DFT results

HSE06 gives MnTaO3F [Cc, No. 9] a calculated least direct gap of 3.85 eV and a density of 6.86 g/cm³.

HSE06 predicts that LiHgO [R-3m, No. 166] has a calculated least direct gap of 2.06 eV.

HSE06 predicts that YBeZrN3 [Cmcm, No. 63] has a calculated least direct gap of 1.33 eV.

HSE06 predicts that LiMn2Zn2P3 [P3m1] has a calculated least direct gap of 2.20 eV.

HSE06 predicts that Li7N2Cl [R-3m, No. 166] has a calculated least direct gap of 2.63 eV, a density of 1.59 g/cm³ and an energy above competing phases of 1 meV/atom.

HSE06 predicts that Cs2KGaBr6 [Fm-3m] has a calculated least direct gap of 3.39 eV.

r²SCAN+rVV10 gives MnO(SeO3) [C2/m, No. 12] a calculated least direct gap of 0.99 eV.

r2SCAN predicts that Li2TiCl4 [Imma] has a calculated least direct gap of 1.09 eV.